optB88-vdW//r2SCAN+rVV10 run on (2×1)-O/Mo(110) with 1/2 ML of O at 3-fold sites, reaction H2 → H* + H* (on the surface's metal atoms), 1.12 nm² surface unit cell (remark: not checked against measurements) finished: reaction energy before product desorption, relative to the separated reactants = -0.67 eV
RPBE//rev-vdW-DF2 run on CH₃C(CH₂)CH₃* → CH₃C(CH₂)CH₂* + H* on Ru(101̄5) (remark: not checked against measurements) finished: energy change of the surface reaction, each species adsorbed on its own = -0.52 eV